Calculated properties

r²SCAN run on Ti4Ru3Zn [Pmmm] finished: unscreened Drude plasma frequency ħω_p = 3.41 eV, lowest principal unscreened plasma frequency = 2.76 eV, lowest plasmon energy ħω_pl = 13.72 eV, opaque-surface solar absorptance α_sol = 43 %, visible light transmittance of a 10 nm film = 15 %, hyperbolic window width = 0.00 eV